Calculated properties

r²SCAN run on AgF (silver fluoride), two-dimensional crystal, -1% biaxial strain in its plane finished: calculated smallest direct gap = 1.568 eV